Computed values

When a neutral C vacancy in 3C-SiC [F-43m] (54-atom cell, C-rich) is calculated with MACE-MPA-0 (machine-learned potential), the defect formation energy is 3.16 eV.